Computed values

PdCoMg$_{4}$La$_{2}$ (Amm2) was studied in r²SCAN, where its log moment slope with log volume equals 1.05 and its hydrostatic bulk modulus equals 49.9 GPa.
Within r²SCAN+rVV10, C$_{18}$H$_{14}$FNO$_{4}$ (P2$_{1}$) is found to have a mean Bader charge (C) of 0.31 e, a mean Bader charge (H) of 0.08 e, a mean Bader charge (O) of -1.17 e, a mean Bader charge (N) of -1.28 e and a mean Bader charge (F) of -0.70 e.
Within r²SCAN+rVV10, PuY$_{2}$Na$_{3}$Se$_{6}$ (C2/m) is found to have a mean Bader charge (Na) of 0.86 e, a mean Bader charge (Y) of 1.97 e, a mean Bader charge (Pu) of 1.73 e and a mean Bader charge (Se) of -1.37 e.
ThFr$_{2}$F$_{6}$ (P$\bar{6}$2m) was studied in HSE, where its calculated band gap equals 8.10 eV.